With PET-OMat-S (machine-learned potential), we obtain for Co2PtPdSi4 [Pm] a modulus of rigidity (Hill average) of 77.27 GPa and a VRH Young's modulus of 201.8 GPa. With SevenNet-l3i5 (machine-learned potential), we obtain for Hf2Ta3NbN6 [P-6m2] a modulus of rigidity (Hill average) of 139.3 GPa, a VRH Young's modulus of 361.1 GPa, a c11 of 478.2 GPa, a c12 of 192.1 GPa, a c13 of 201.6 GPa and a c33 of 508.6 GPa. Calculations on Ga3PAsSb [P3m1] with DFT-PBEsol (remark: doubtful: the k-mesh, or the interpolation on it, may be too coarse) yield a modulus of rigidity (Hill average) of 36.74 GPa, a VRH Young's modulus of 92.80 GPa, a c11 of 116.8 GPa, a c12 of 43.94 GPa, a polycrystalline Poisson's ratio ν (Hill average) of 0.263 and a Vickers hardness (empirical model) of 5.548 GPa. Calculations on Mg5ZnS5Se [P2] with PET-OMAD-S (machine-learned potential) yield a modulus of rigidity (Hill average) of 18.00 GPa, a VRH Young's modulus of 48.82 GPa, a polycrystalline Poisson's ratio ν (Hill average) of 0.356, a longitudinal wave speed cL in a polycrystal of 5.544 km/s, a shear sound speed (polycrystalline) of 2.622 km/s and a Debye temperature (elastic) of 311.0 K. With PET-MAD-S 1.6 (machine-learned potential), we obtain for Nb6AsP5 [Cm] a modulus of rigidity (Hill average) of 97.25 GPa and a VRH Young's modulus of 244.4 GPa. With PET-OMAD-S+D3(BJ) (machine-learned potential), we obtain for Hf3Se2S4 [P-1] a modulus of rigidity (Hill average) of 32.43 GPa, a VRH Young's modulus of 78.32 GPa and a polycrystalline Poisson's ratio ν (Hill average) of 0.207. Calculations on ReO3-type tungsten trioxide with DFT-PBEsol yield a modulus of rigidity (Hill average) of 130.6 GPa, a VRH Young's modulus of 333.1 GPa, a c11 of 648.5 GPa, a c12 of 45.93 GPa and a c44 of 68.75 GPa. Calculations on Ga3Al2As2Sb3 [Imm2] with PET-MAD-S 1.6+D3(BJ) (machine-learned potential) yield a modulus of rigidity (Hill average) of 33.64 GPa, a VRH Young's modulus of 84.45 GPa, a polycrystalline Poisson's ratio ν (Hill average) of 0.255, a Vickers hardness (empirical model) of 5.080 GPa, a longitudinal wave speed cL in a polycrystal of 4.546 km/s and a shear sound speed (polycrystalline) of 2.606 km/s. Calculations on Ca2AgAuP2 [P-6m2] with PET-OMat-S (machine-learned potential) yield a modulus of rigidity (Hill average) of 33.35 GPa, a VRH Young's modulus of 86.02 GPa, a c11 of 146.4 GPa, a c12 of 71.05 GPa, a c13 of 34.71 GPa and a c33 of 81.53 GPa. With DFT-PBE, we obtain for wurtzite zinc selenide [P6_3mc] a modulus of rigidity (Hill average) of 26.86 GPa, a VRH Young's modulus of 69.59 GPa, a c11 of 94.80 GPa, a c12 of 42.21 GPa and a c13 of 31.28 GPa. When ZnSe (F-43m) is measured, the shear modulus is 28.5 GPa (polycrystal). When ZnSe (zincblende, F-43m) is measured, the Young's modulus is 67 GPa. Calculations on WMoN2 [P3m1] with PET-MAD-S 1.6 (machine-learned potential) yield a modulus of rigidity (Hill average) of 64.40 GPa, a VRH Young's modulus of 177.5 GPa, a c11 of 313.9 GPa, a c12 of 122.0 GPa, a c13 of 263.9 GPa and a c33 of 546.4 GPa. With optB88-vdW, we obtain for HgCd3S3Se [P3m1] a modulus of rigidity (Hill average) of 13.88 GPa, a VRH Young's modulus of 38.48 GPa, a c11 of 75.45 GPa, a c12 of 48.64 GPa, a c13 of 42.79 GPa and a c33 of 86.35 GPa.